First-principles data

Calculations on the second intermediate in the aqueous cleavage of the Ge-Sn bond of Ge(OH)3-SnH3 (a cluster model of GeSn) by OH⁻ (3 further explicit waters, etchant at 1 mol/L, associative path; at this point: with the bond broken and a new group on the center) with B3LYP-D4/C-PCM yield a Ge–Sn(leaving group) distance of 4.206 Å.